Q: What does optB88-vdW//rev-vdW-DF2 give for the reaction WO2Cl2* + Si(CH3)3* → WO2Cl* + SiCl(CH3)3* on W(110) (remark: the same calculation in rev-vdW-DF2 missed its lab check; a pose with a barely broken bond is lower; an earlier saddle may be higher)?
A: The activation barrier from the separately adsorbed reactants is 1.58 eV.

Task: estimate the DFT (r2SCAN) result for an O atom (bonded to 3 In and 1 Zn; 2.99 Å from the defect) at an O vacancy with one H 3.1 Å away (charge -1; as H on metal; the missing O was bonded to 3 In; the metals nearest to the vacant site are In at 1.5 Å, In at 2.1 Å, In at 2.4 Å, Zn at 2.4 Å and In at 3.6 Å) in amorphous In-Zn oxide (In:Zn = 2:1) (remark: such values missed their lab check; a learned potential made the glass; it may ionize in a larger cell; metals trap two of the electrons, and in HSE06 such forms are almost never as stable as charge +1; includes a lasting rearrangement of the glass).
Answer: quadrupole coupling C_Q of ¹⁷O 2.24 MHz and field-gradient asymmetry η 0.24